Within r2SCAN+rVV10, K2Ta2NiAs4 (C222) is found to have a formation energy per atom of -0.5 eV/atom.